Computed values

With hybrid DFT (HSE06), we obtain for F on O's site next to a vacancy of La in hexagonal La2O3 in P-3m1 (charge -3, spin 1/2, on the O site with 4 La at a mean 2.39 Å, about Cs symmetry, nucleus: La with 7 O at 2.31 to 2.72 Å, 3.96 Å from the atom with the most spin, mean of 2 alike) (remark: hardly checked against measurements for such a metal; the orbital term is left out, and may be large; the isotropic part lacks core polarization) an isotropic part of the ¹³⁹La hyperfine tensor of 17.0 MHz and an anisotropic ¹³⁹La hyperfine coupling constant b (A∥ = a + 2b) of 0.27 MHz.
With PBEsol on HSE06 geometries, we obtain for a La_{Hf}-Sc_{Hf} pair in monoclinic hafnium dioxide (charge -1, spin 1/2, about C1 symmetry, nucleus: La with 7 O at 2.23 to 2.47 Å, part of the defect, 2.35 Å from the atom with the most spin) (remark: this charge is never the stable one; the isotropic part lacks core polarization) an isotropic part of the ¹³⁹La hyperfine tensor of 124 MHz and an anisotropic ¹³⁹La hyperfine coupling constant b (A∥ = a + 2b) of 43.7 MHz.
Calculations on La on Zr's site next to Ti on Hf's site in HfZrO4 in Pc (polar orthorhombic phase, Hf and Zr in alternate (001) planes, charge 0, spin 1/2, about C1 symmetry, nucleus: La with 8 O at 2.31 to 2.82 Å, part of the defect, 4.44 Å from the atom with the most spin) with r2SCAN on HSE06 geometries (remark: a lower, rearranged state exists; the isotropic part lacks core polarization) yield an isotropic part of the ¹³⁹La hyperfine tensor of 72.5 MHz and an anisotropic ¹³⁹La hyperfine coupling constant b (A∥ = a + 2b) of 28.7 MHz.